{"compound": "cubic InAs(110)/t-HfO2(100) stack, fit 3", "method": "r2SCAN+rVV10", "work of separation (WoS) [J m⁻²]": 0.545, "shortest interfacial contact distance [Å]": 2.18, "interface dipole Δ [eV]": 0.878}
{"compound": "tetragonal ZnF2(100)/cubic Si(100) stack, fit 3", "method": "r2SCAN+rVV10", "work of separation (WoS) [J m⁻²]": 1.35, "shortest interfacial contact distance [Å]": 1.67, "interface dipole Δ [eV]": -0.296}